DFT results

Formula & System & Theory & Remark & Result \\
\hline
O vacancy near the interface of monoclinic ZrO$_2$ with its (001) face on amorphous SiO$_2$ & 2.6 Å into the monoclinic ZrO2 from interface 2, at a site bonded to 4 Zr & hybrid DFT (HSE06) & one site in one model; this method missed its lab check & A$_{iso}$(91Zr) of the atom with the highest spin population, q = +1 -14.5 MHz \\
ferroelectric o-phase (Pca21) Hf$_{0.5}$Zr$_{0.5}$O$_2$ (001) layer between two grounded Ta-terminated TaN (111) contacts & 8 cation planes thick, ordered alloy, rock-salt TaN strained to fit the film, abrupt single-domain model, polarization counted from cubic fluorite, with 1/2 O removed and 1/2 N added for each outermost cation at its top interface, polarized toward the top interface & spin-polarized r2SCAN+rVV10 on geometries relaxed without spin & the same calculation in HSE06 missed its lab check; an electrode reconstructed; a band edge is near the Fermi level in r2SCAN+rVV10, so carriers may spill into the film; electrons in the film probably pin an interface's barrier & electron barrier height for polarization directed away from the interface 0.91 eV; electron injection barrier at the electrode to which the polarization points 0.18 eV; p-type Schottky barrier with polarisation pointing away from the interface 3.68 eV; hole injection barrier at the electrode to which the polarization points 4.41 eV \\